[DFT (r2SCAN)] amorphous indium gallium oxide with an atomic In:Ga ratio of 1:1, In atom (bonded to 7 O; 3.22 Å from the defect) at interstitial H (charge -1; as H on metal; nearest metals In at 1.9 Å, In at 2.3 Å, In at 2.7 Å, In at 3.2 Å and Ga at 3.4 Å) (remark: such values missed their lab check, which had only other elements; a learned potential made the glass; usually not the lowest form at this charge): quadrupole coupling C_Q of ¹¹⁵In = -190 MHz, field-gradient asymmetry η = 0.55
[r2SCAN with semicore states] amorphous InGaZnO4 generated with a cooling rate of 3 K/ps, In atom (bonded to 6 O at 2.11 to 2.57 Å), defect-free, quenched sample 8 (remark: such values missed their lab check, which had only other elements; a learned potential made the glass): quadrupole coupling C_Q of ¹¹⁵In = 221 MHz
[r2SCAN with semicore states] a-In–Ga–Zn–O with cation ratio In:Ga:Zn = 4:2:3, In atom (bonded to 6 O at 2.04 to 2.49 Å), defect-free, quenched sample 1 (remark: such values missed their lab check, which had only other elements; a learned potential made the glass): quadrupole coupling C_Q of ¹¹⁵In = -217 MHz
[LAK on r2SCAN geometries] a-In–Ga–Zn–O with cation ratio In:Ga:Zn = 1:3:2, In atom (bonded to 4 O and 1 H; to 5 O without the defect; 2.00 Å from the defect) at an O vacancy holding one H (charge +1; as H on metal; the missing O was bonded to 1 In and 2 Ga; nearest metals Ga at 1.8 Å, In at 2.1 Å, Ga at 2.8 Å, Ga at 3.2 Å and Ga at 3.2 Å) (remark: such values missed their lab check, which had only other elements; a learned potential made the glass): quadrupole coupling C_Q of ¹¹⁵In = -137 MHz
[LAK on r2SCAN geometries] amorphous In-Zn oxide (In:Zn = 5:1), In atom (bonded to 5 O; 2.51 Å from the defect) at interstitial H (charge +1; as a hydroxyl; nearest metals In at 2.4 Å, In at 2.5 Å, In at 2.6 Å, In at 2.8 Å and In at 3.3 Å) (remark: such values missed their lab check, which had only other elements; a learned potential made the glass): quadrupole coupling C_Q of ¹¹⁵In = 136 MHz
[LAK on r2SCAN geometries] In2O3 (amorphous), In atom (bonded to 5 O; 3.67 Å from the defect) at interstitial H (charge -1; as a hydroxyl; nearest metals In at 2.9 Å, In at 2.9 Å, In at 2.9 Å, In at 3.0 Å and In at 3.0 Å) (remark: such values missed their lab check, which had only other elements; a learned potential made the glass; it may ionize in a larger cell; metals trap two of the electrons, and in HSE06 such forms are almost never as stable as charge +1; includes a lasting rearrangement of the glass): quadrupole coupling C_Q of ¹¹⁵In = 118 MHz
[HSE06 on r2SCAN geometries] a-In–Ga–Zn–O with cation ratio In:Ga:Zn = 3:2:1, In atom (bonded to 6 O; 3.80 Å from the defect) at interstitial H (charge +1; as a hydroxyl; nearest metals Ga at 2.4 Å, In at 2.6 Å, Zn at 2.6 Å, Ga at 2.8 Å and In at 3.1 Å) (remark: such values missed their lab check, which had only other elements; a learned potential made the glass): quadrupole coupling C_Q of ¹¹⁵In = -271 MHz
[LAK on r2SCAN geometries] a-In–Ga–Zn–O with cation ratio In:Ga:Zn = 2:1:2, In atom (bonded to 5 O at 2.10 to 2.32 Å), defect-free, quenched sample 1 (remark: such values missed their lab check, which had only other elements; a learned potential made the glass): quadrupole coupling C_Q of ¹¹⁵In = 192 MHz